With rev-vdW-DF2//r2SCAN+rVV10, we obtain for the reaction Hf-O-H* + Sn(NMe2)4 → Hf-O-Sn(NMe2)3* + HNMe2 (next cycle's ligand exchange; following O-H* + HfCl4 → O-HfCl3* + HCl and then O-HfCl3* + H2O → O-HfCl2(OH)* + HCl and then O-HfCl2(OH)* + H2O → O-HfCl(OH)2* + HCl and then O-HfCl(OH)2* + H2O → O-Hf(OH)3* + HCl; the grafted Hf is bonded to one O and one OH of the surface) on hydroxylated (101) surface of α-cristobalite SiO$_{2}$, 4.9 OH nm⁻², all single silanols (A = 1.63 nm² per surface cell) (remark: not checked against measurements) an energy of adsorption before reaction, with negative values for bound states of -1.42 eV, a reaction energy ΔE, separated reactants → separated products of -0.96 eV, a reaction energy ΔE, separated reactants → separated products, at the most favorable site found of -1.27 eV, an E(adsorbed products) − E(separated reactants), before desorption of -2.03 eV and an energy needed to release the adsorbed product into the gas phase of 1.08 eV.
Calculations on the reaction SiH2Cl2(g) → SiHCl2* + H* (dissociative adsorption) at two neighbouring rebonded atoms at a step's foot (bare Si and bare Si) on 2×1-reconstructed Si(001) with rebonded SB steps, otherwise H-terminated (A = 4.73 nm² per surface cell) with r2SCAN+rVV10 (remark: not checked against measurements) yield an energy of adsorption before reaction, with negative values for bound states of -0.35 eV and a reaction energy relative to the separated reactants of -2.66 eV.